Computed values

crystal & symmetry & system & theory & remark & result \\
\hline
Ti2SeS3 & - & sheet & PBEsol & doubtful: it includes the strain energy of another functional's geometry & ΔE$_{mix}$ vs. isostructural 2D TiS$_2$ and 2D TiSe$_2$ -5.523 meV/atom \\
PdNiSi(10$\bar{1}$0) slab & P$\bar{6}$2m, No. 189 & 21.2-Å-thick slab & PET-OMat-S (machine-learned potential) & - & γ$_{surf}$ 1.7 J/m² \\
InGaSe$_2$ & P$\bar{3}$m1, No. 164 & - & PBE+D3(BJ) & - & volume 27 Å³ per atom \\
IrNi$_2$Cu & Pmmm, No. 47 & - & PET-OMat-S (machine-learned potential) & - & lowest optical-branch frequency at the BZ center (negative for an imaginary mode) 113.5 1/cm \\
SnGeO$_4$ & Cmmm, No. 65 & vanadium incorporated on the Sn sublattice, 1 of 4 replaced & HSE06 & - & calculated occupied-unoccupied gap 3.087 eV; total spin moment per cell 1 μ_B; largest atomic spin magnetic moment 0.993 μ_B \\
SiAs$_2$O$_7$ & P6$_3$/m, No. 176 & - & PBE+D2 & doubtful: it includes the strain energy of another functional's geometry & formation energy from the elements -1.5 eV per atom \\
HfSSe & - & sheet & r2SCAN & doubtful & electron affinity (EA) 4.9 eV \\
HfZrTi$_2$Ge$_2$Si$_6$ & C2, No. 5 & - & LAK & - & density of states within about 0.4 eV of the Fermi energy 0.322 states/eV per atom \\